DFT results

Formula & Symmetry & System & Method & Remark & Result \\
\hline
Y3FeAl3Sn2 & P-62m & neutral Al vacancy, 27-atom cell, from the pure elements & HSE06 & doubtful: it includes the strain energy of another functional's geometry & formation energy 2.58 eV \\
Hf$_2$MgC & #166 & B on the C site, 1 in every 13 substituted & HSE06 & - & density of states within about 0.4 eV of the Fermi level 0.341 states/eV per atom \\
ZrHf$_3$Si$_8$ & #8 & - & r²SCAN & - & formation energy -0.59 eV per atom \\
Sc$_4$Te$_4$Se & #2 & - & r²SCAN & - & density of states within about 0.4 eV of the Fermi level 0.468 states/eV per atom \\
zeta′-SnAu$_5$ & - & Sb on the Au site (next to 9 Au and 3 Sn), 1 in every 20 substituted & r²SCAN & doubtful: it relaxed to a cell whose proportions differ from the given one's by over 8% & substitution energy 0.58 eV \\
Sn$_2$CdPb$_3$Te$_6$ & #6 & neutral vacant Sn site (site 2 of 2), supercell size: 24 atoms & PBEsol & - & density of states within about 0.4 eV of the Fermi level 0.297 states/eV per atom \\
(11$\bar{2}$0)-oriented TlRbS surface & #156 & 8.6 Å thin film & r²SCAN+D3(BJ)-ATM & - & surface energy 0.29 J/m² \\
(110)-oriented ZnRhZrMg surface & #216 & 9.1 Å thin film & WC & - & density of states within about 0.2 eV of the Fermi level 0.787 states/eV per atom \\